Simulation summary

r²SCAN+rVV10 gives Mg2Al2Se4S in P-3m1 (at 300 K) a lattice thermal conductivity (a) of 7.7 W/(m K), a lattice thermal conductivity (b) of 7.7 W/(m K) and a lattice thermal conductivity (c) of 0.92 W/(m K).
r²SCAN+rVV10 and r²SCAN gives Au$_2$In$_2$Se$_3$S in No. 5 a strongest infrared line of 307 cm-1, a strongest infrared line's intensity of 234 km/mol, a total infrared intensity of 1223 km/mol and a highest polar longitudinal frequency of 343 cm-1.
DFT (r2SCAN) predicts that Hf$_3$TiO$_8$ in No. 2 has a rms displacement at 298 K (O, a) of 0.072 Å, a rms displacement at 298 K (O, b) of 0.074 Å and a rms displacement at 298 K (O, c) of 0.075 Å.
DFT (r2SCAN) gives SrY2Se3 in P-3m1 a superconducting gap of 0.11 meV, a gap spread of 78 %, a London penetration depth of 79 nm, a coherence length of 630 nm, a Sommerfeld coefficient with phonon enhancement of 7.5 mJ/(K² mol of formula units) and a states of both spins at Fermi level of 0.36 per eV per atom.
DFT (r2SCAN) gives K$_2$MgH$_4$ in No. 139 a computed least direct gap of 4.38 eV.
DFT (r2SCAN) gives strontium zinc oxysulfide (SrZnOS) in No. 36 (at 300 K) a cubic forces at classical thermal displacements percent of harmonic of 21, a four phonon percent of heat carrying phonons scattering of 7 and a tunnelling percent of conductivity of 2.
hybrid DFT (HSE06) predicts that double perovskite La$_2$ZnRhO$_6$ has an electronic permittivity of 5.68, a refractive index of 2.38, a birefringence of 0.080, a reflectance below the gap of 0.167 and an electronic polarisability of 18.1 Å³ per formula unit.
DFT (r2SCAN) predicts that anti-NiAs-type niobium nitride has a rms displacement along one axis at 298 K (Nb) of 0.042 Å and a rms displacement along one axis at 298 K (N) of 0.057 Å.
r²SCAN+U predicts that iron antimonate (FeSbO$_4$) in No. 65 (at 300 K) has a median free path (heat carriers) of 59 nm, a median speed (heat carriers) of 4.0 km/s and a median lifetime (heat carriers) of 14 ps.
DFT (r2SCAN) gives Mg$_2$ZnTeO$_6$ in No. 146 a mean on site force constant (Mg) of 175 N/m, a mean on site force constant (Zn) of 135 N/m, a mean on site force constant (Te) of 762 N/m and a mean on site force constant (O) of 233 N/m.
DFT (r2SCAN) predicts that DyNiP in No. 194 has a rms displacement at 298 K (Dy, c) of 0.072 Å, a rms displacement at 298 K (Dy, perpendicular to c) of 0.073 Å, a rms displacement at 298 K (Ni, c) of 0.090 Å, a rms displacement at 298 K (Ni, perpendicular to c) of 0.068 Å, a rms displacement at 298 K (P, c) of 0.081 Å and a rms displacement at 298 K (P, perpendicular to c) of 0.066 Å.
DFT (r2SCAN) gives Na4GeO4 in P-1 (at 600 K) a lattice thermal conductivity within one 100 nm grain (a) of 1.8 W/(m K), a lattice thermal conductivity within one 100 nm grain (b) of 1.8 W/(m K) and a lattice thermal conductivity within one 100 nm grain (c) of 1.8 W/(m K).